Calculations on As2CaN4 (space group Cc, #9) with GGA-PBEsol yield an electron effective mass of 0.37 m_e.

Calculations on S3Sb2Se (space group Cm, #8) with rVV10 yield an electron effective mass of 0.24 m_e.